SrHg2Se2S (space group Cmc21), bands: hse06, direction: fastest, kelvin: 300, field: 100, length: 50, deformation: 0.5 by ensemble Monte Carlo (on r2SCAN's valleys corrected by HSE06, with an input set by hand) (remark: with an input chosen by hand, with imaginary phonons left out, with the atoms held under strain) -> average electron transit velocity for the first 50 nm traveled in a 100 kV/cm field 1.75 10⁷ cm/s, electron mobility parallel to the electric field (Monte Carlo) 210 cm²/Vs
stannite CuZn2GaSe4 (space group I-42m) by ensemble Monte Carlo (on r2SCAN's valleys corrected by HSE06) -> average electron transit velocity for the first 50 nm traveled in a 100 kV/cm field 3.65 10⁷ cm/s, electron drift velocity at 100 kV/cm 0.72 10⁷ cm/s
BaZn2O3 (space group Cmc2_1, no. 36), bands: hse06, direction: fastest, kelvin: 300, field: 100, length: 50 by ensemble Monte Carlo (on r2SCAN's valleys corrected by HSE06) (remark: with imaginary phonons left out) -> average electron transit velocity for the first 50 nm traveled in a 100 kV/cm field 0.80 10⁷ cm/s, electron mobility parallel to the electric field (Monte Carlo) 120 cm²/Vs
defect chalcopyrite mercury thiogallate by ensemble Monte Carlo (on r2SCAN's valleys corrected by HSE06) -> average electron transit velocity for the first 50 nm traveled in a 100 kV/cm field 1.89 10⁷ cm/s, electron drift velocity at 100 kV/cm 1.53 10⁷ cm/s
SbSiTe3 (space group R-3, no. 148) by ensemble Monte Carlo (on r2SCAN's valleys corrected by HSE06) -> average electron transit velocity for the first 50 nm traveled in a 100 kV/cm field 0.84 10⁷ cm/s, electron drift velocity at 100 kV/cm 0.36 10⁷ cm/s
CuHg2AlS4 (space group I-4), bands: hse06, direction: fastest, kelvin: 300, field: 100, length: 50, alpha: 0.63 by ensemble Monte Carlo (on r2SCAN's valleys corrected by HSE06, with an input set by hand) (remark: with an input chosen by hand) -> average electron transit velocity for the first 50 nm traveled in a 100 kV/cm field 3.28 10⁷ cm/s, electron mobility parallel to the electric field (Monte Carlo) 620 cm²/Vs
CuPt-ordered InGaP2 (space group R3m) by ensemble Monte Carlo (on r2SCAN's valleys corrected by HSE06) -> average electron transit velocity for the first 50 nm traveled in a 100 kV/cm field 4.13 10⁷ cm/s, electron drift velocity at 100 kV/cm 1.11 10⁷ cm/s
ZnSnAsP (space group I2_12_12_1, no. 24) by ensemble Monte Carlo (on r2SCAN's valleys corrected by HSE06) -> average electron transit velocity for the first 50 nm traveled in a 100 kV/cm field 4.50 10⁷ cm/s, electron drift velocity at 100 kV/cm 0.76 10⁷ cm/s
AgZn2GaS4 (space group I-42m, no. 121), bands: hse06, direction: fastest, kelvin: 300, field: 100, length: 50, mass: 0.21, screening: 0.065 by ensemble Monte Carlo (on r2SCAN's valleys corrected by HSE06, with an input set by hand) (remark: with an input chosen by hand) -> average electron transit velocity for the first 50 nm traveled in a 100 kV/cm field 1.79 10⁷ cm/s, electron mobility parallel to the electric field (Monte Carlo) 380 cm²/Vs
spinel CuIn5S8 by ensemble Monte Carlo (on r2SCAN's valleys corrected by HSE06) -> average electron transit velocity for the first 50 nm traveled in a 100 kV/cm field 2.82 10⁷ cm/s, electron drift velocity at 100 kV/cm 1.28 10⁷ cm/s
InSiS3 (space group R-3), bands: hse06, direction: fastest, kelvin: 300, field: 100, length: 50 by ensemble Monte Carlo (on r2SCAN's valleys corrected by HSE06) -> average electron transit velocity for the first 50 nm traveled in a 100 kV/cm field 1.538 10⁷ cm/s, electron mobility parallel to the electric field (Monte Carlo) 270 cm²/Vs
ScIn3S6 (space group R3, no. 146) by ensemble Monte Carlo (on r2SCAN's valleys corrected by HSE06) -> average electron transit velocity for the first 50 nm traveled in a 100 kV/cm field 0.79 10⁷ cm/s, electron drift velocity at 100 kV/cm 0.82 10⁷ cm/s
MgZn2Se3 (space group Imm2, no. 44) by ensemble Monte Carlo (on r2SCAN's valleys corrected by HSE06) -> average electron transit velocity for the first 50 nm traveled in a 100 kV/cm field 2.91 10⁷ cm/s, electron drift velocity at 100 kV/cm 1.20 10⁷ cm/s
Mg2HgSe3 (space group Cc, no. 9) by ensemble Monte Carlo (on r2SCAN's valleys corrected by HSE06) -> average electron transit velocity for the first 50 nm traveled in a 100 kV/cm field 2.21 10⁷ cm/s, electron drift velocity at 100 kV/cm 1.24 10⁷ cm/s